DFT results

According to r²SCAN, NaNdP4O12 (space group P21/c) has a C46 of -2.5 GPa.
According to r²SCAN, orthorhombic intermetallic TiMnFe (space group #74) has a C11 of 193 GPa, a C12 of 48.2 GPa, a C13 of 78.2 GPa, a C22 of 290 GPa, a C23 of 83.6 GPa and a C33 of 244 GPa.
At the r2SCAN+U level, FeV3O8 (space group Cm) shows a C46 of -2.5 GPa.
According to r²SCAN, monoclinic CaAg(SeO3)2 (space group #15) has a C11 of 56.5 GPa, a C12 of 28.9 GPa, a C13 of 30.6 GPa, a C22 of 111 GPa, a C23 of 58.9 GPa and a C33 of 95.2 GPa.
According to r2SCAN+rVV10, monoclinic cesium gallium sulfide Cs3GaS3 (space group #12) has a C11 of 43.0 GPa, a C12 of 8.6 GPa, a C13 of 22.2 GPa, a C22 of 21.9 GPa, a C23 of 17.6 GPa and a C33 of 33.4 GPa.
At the r2SCAN+U level, triclinic C16H12K2N4O22U (space group #2) shows a C24 of -1.3 GPa, a C25 of -0.1 GPa, a C26 of -11.4 GPa, a C34 of -4.1 GPa, a C35 of -9.0 GPa and a C36 of -2.8 GPa.
At the r²SCAN level, orthorhombic ordered AgSn0.5Si0.5S2 (space group #31) shows a C11 of 120 GPa, a C12 of 31.2 GPa, a C13 of 33.7 GPa, a C22 of 60.9 GPa, a C23 of 22.5 GPa and a C33 of 72.9 GPa.
At the r2SCAN+rVV10 level, monoclinic AgInTeSe (space group #9) shows a C46 of -0.8 GPa.
At the r²SCAN level, ScHf2Zr7 (space group Immm) shows a C11 of 153 GPa, a C12 of 45.6 GPa, a C13 of 74.3 GPa, a C22 of 192 GPa, a C23 of 40.7 GPa and a C33 of 161 GPa.
According to r²SCAN, monoclinic hafnium zirconium nickel arsenide HfZrNiAs (space group #11) has a C11 of 305 GPa, a C12 of 101 GPa, a C13 of 93.0 GPa, a C22 of 262 GPa, a C23 of 118 GPa and a C33 of 228 GPa.
According to r2SCAN+rVV10, CsDy2Ag3Te5 (space group Cmcm) has a C44 of 20.6 GPa, a C55 of 18.7 GPa and a C66 of 18.3 GPa.
According to r²SCAN, La2CuO4 (space group Cmce) has a C11 of 236 GPa, a C12 of 99.6 GPa, a C13 of 98.7 GPa, a C22 of 259 GPa, a C23 of 93.5 GPa and a C33 of 165 GPa.
At the r²SCAN level, monoclinic intermetallic La5Al4 (space group #12) shows a C11 of 81.9 GPa, a C12 of 32.5 GPa, a C13 of 31.8 GPa, a C22 of 86.6 GPa, a C23 of 36.9 GPa and a C33 of 58.5 GPa.
According to r²SCAN, HfAl2 (space group Fd-3m) has a C11 of 283 GPa, a C12 of 50.3 GPa and a C44 of 101 GPa.
At the r²SCAN level, tetragonal intermetallic Y9Mg5Pt4 (space group #123) shows a C11 of 75.7 GPa, a C12 of 46.8 GPa, a C13 of 48.8 GPa, a C33 of 96.2 GPa, a C44 of 41.1 GPa and a C66 of 27.9 GPa.
According to r²SCAN, tetragonal La5GeSi2 (space group #140) has a C11 of 106 GPa, a C12 of 38.9 GPa, a C13 of 35.5 GPa, a C33 of 63.4 GPa, a C44 of 29.1 GPa and a C66 of 31.3 GPa.
According to r²SCAN, LaCoRh2Ga4 (space group R-3m) has a C11 of 213 GPa, a C12 of 94.0 GPa, a C13 of 69.3 GPa, a C33 of 154 GPa, a C44 of 59.7 GPa and a C14 of -27.0 GPa.
At the r²SCAN level, monoclinic Na5SiAs3 (space group #14) shows a C46 of 1.0 GPa.
At the r²SCAN level, orthorhombic silver indium hafnium sulfide AgInHfS4 (space group #74) shows a C11 of 125 GPa, a C12 of 42.2 GPa, a C13 of 57.6 GPa, a C22 of 111 GPa, a C23 of 66.5 GPa and a C33 of 91.6 GPa.
At the r²SCAN level, Sc2Mn3Co (space group Cmcm) shows a C44 of 61.1 GPa, a C55 of 64.5 GPa and a C66 of 54.0 GPa.
At the r²SCAN level, CaP6N12H4 (space group Cmce) shows a C11 of 220 GPa, a C12 of 70.8 GPa, a C13 of 46.1 GPa, a C22 of 249 GPa, a C23 of 42.1 GPa and a C33 of 170 GPa.
At the r²SCAN level, monoclinic intermetallic Ca2PdGa3 (space group #8) shows a C44 of 40.3 GPa, a C55 of 35.0 GPa, a C66 of 40.6 GPa, a C15 of -3.9 GPa, a C25 of 14.3 GPa and a C35 of -3.6 GPa.
At the r²SCAN level, La2Ir3GaAl4 (space group P-4m2) shows a C11 of 147 GPa, a C12 of 99.3 GPa, a C13 of 112 GPa, a C33 of 159 GPa, a C44 of 40.8 GPa and a C66 of 11.3 GPa.
According to r2SCAN+rVV10, InGa2Se4 (space group P-42m) (remark: elastically unstable) has a C11 of 39.8 GPa, a C12 of 39.5 GPa, a C13 of 32.1 GPa, a C33 of 23.7 GPa, a C44 of -3.7 GPa and a C66 of 2.8 GPa.
According to r²SCAN, orthorhombic manganese iron rhodium germanide MnFeRhGe (space group #31) has a C11 of 275 GPa, a C12 of 68.7 GPa, a C13 of 140 GPa, a C22 of 237 GPa, a C23 of 124 GPa and a C33 of 173 GPa.
According to r2SCAN+rVV10, monoclinic Ba3Ge2P4 (space group #15) has a C44 of 17.5 GPa, a C55 of 19.6 GPa, a C66 of 42.3 GPa, a C15 of 2.4 GPa, a C25 of -2.0 GPa and a C35 of 6.4 GPa.
At the r²SCAN level, orthorhombic intermetallic Dy2Ni2Al (space group #71) shows a C11 of 163 GPa, a C12 of 67.2 GPa, a C13 of 83.5 GPa, a C22 of 167 GPa, a C23 of 57.9 GPa and a C33 of 141 GPa.
At the r2SCAN+rVV10 level, C8H9N3O2 (space group P-1) shows a C45 of 4.8 GPa, a C46 of -0.2 GPa and a C56 of -0.8 GPa.
According to r2SCAN+rVV10, triclinic Ag2SbTe2 (space group #2) has a C11 of 69.6 GPa, a C12 of 22.0 GPa, a C13 of 28.7 GPa, a C22 of 41.0 GPa, a C23 of 24.7 GPa and a C33 of 63.5 GPa.
At the r²SCAN level, orthorhombic La3NiPt2ZnSn2 (space group #38) shows a C11 of 146 GPa, a C12 of 74.5 GPa, a C13 of 78.8 GPa, a C22 of 132 GPa, a C23 of 55.9 GPa and a C33 of 125 GPa.
At the r²SCAN level, trigonal vanadium gallium carbide V10Ga6C (space group #162) shows a C11 of 309 GPa, a C12 of 107 GPa, a C13 of 86.0 GPa, a C33 of 277 GPa, a C44 of 111 GPa and a C15 of 23.8 GPa.
According to r²SCAN, Sr8RhPdAu2 (space group P2/m) has a C46 of -1.2 GPa.